{"formula": "tetragonal V5S4", "sg": "I4/m, tetragonal", "xc": "PBEsol", "formation energy [eV/atom]": -1.06}
{"formula": "tetragonal BeZn3S4", "sg": "I-42m, tetragonal", "xc": "r2SCAN", "formation energy [eV/atom]": -1.05}
{"formula": "hexagonal LaCmCl6", "sg": "P-6, hexagonal", "xc": "r2SCAN", "formation energy [eV/atom]": -2.66}
{"formula": "SrMgAgAl2", "sg": "Imm2", "xc": "r2SCAN+D3(BJ)-ATM", "formation energy [eV/atom]": -0.23}